crystal, space group, case, functional, remark, result, experiment
C6F4I2, "P2_1/c, No. 14", "under biaxial strain of +2% in the (001) plane, other dimensions fixed", rVV10, -, hole mass (harmonic mean over directions) 1.649 m_e, -
C7H7ClN2O, "P-1, No. 2", -, rVV10, doubtful, hole mass (harmonic mean over directions) 4.733 m_e, -
ordered Ge1.5Si1.5N4, "R3, No. 146", -, GLLB-SC, doubtful, hole mass (harmonic mean over directions) 1.789 m_e, -
MgCdBe2S4, "P3m1, No. 156", -, PBEsol, -, hole mass (harmonic mean over directions) 0.571 m_e; shear modulus (Hill average) 20.40 GPa; Young's modulus (Hill average) 55.82 GPa; elastic constant C11 100.7 GPa; elastic constant C12 46.34 GPa, -
SrTa2O6, "C2/m, No. 12", +0.5% (100) biaxial strain, BEEF-vdW, doubtful, hole mass (harmonic mean over directions) 1.438 m_e, -
Ba4Ca2SnGeTe8, "C2/m, No. 12", +4.5% shear deformation between [001] and [010], r²SCAN, doubtful, hole mass (harmonic mean over directions) 0.793 m_e, -
hexagonal CdTe, -, +1.2% shear deformation between [11-20] and [1-100], PBEsol, -, hole mass (harmonic mean over directions) 0.172 m_e; energy relative to the unstrained cell 0.208 meV/atom; shear stress 0.163 GPa, "unstrained CdTe (zincblende, F-43m): hole mass 0.66 m_e (77 K)"
Tl2SnSeTe, "P2_1/m, No. 11", -, r²SCAN, -, hole mass (harmonic mean over directions) 0.231 m_e; median energy of the optical transitions 2.760 eV, -
FrKNaP, "P-3m1, No. 164", -, r²SCAN+D3(BJ)+SOC, doubtful: it relaxed to a cell whose proportions differ from the given one's by over 8%, hole mass (harmonic mean over directions) 1.419 m_e, -
NaLiWO4, "I-4, No. 82", -, LAK, doubtful, hole mass (harmonic mean over directions) 6.880 m_e, -
cubic double perovskite Sr2AlNbO6, -, +1.5% (001) biaxial strain, r²SCAN, doubtful, hole mass (harmonic mean over directions) 1.196 m_e, -
ordered PbSe0.8Te0.2, "Immm, No. 71", -, r²SCAN, -, hole mass (harmonic mean over directions) 0.130 m_e, -
LaYSiN2O2, "P3m1, No. 156", with the lattice vectors of LaYCN2O2, r²SCAN, doubtful, hole mass (harmonic mean over directions) 2.298 m_e, -
beta-TeO3, -, "-2.4% strain along [0001], no Poisson relaxation", PBEsol, -, "hole mass (harmonic mean over directions) 2.305 m_e; energy relative to the unstrained cell 5.564 meV/atom; uniaxial stress, positive in tension -6.418 GPa", -
Cu2PbSnSeTe3, Ama2, -, PBEsol, -, hole mass (harmonic mean over directions) 0.545 m_e, -
Cs2Cu2HfTe4, C222, -, rSCAN, -, hole mass (harmonic mean over directions) 0.986 m_e, -